DFT results

- PmTiO3Cl in C2/m, #12: HSE (remark: 4f levels left out) calculated min. direct gap 5.07 eV, calculated band gap in the presence of spin-orbit coupling 5.04 eV
- NaB6(211) in Pm-3m, #221: GGA-PBEsol surface energy σ 1.72 J/m2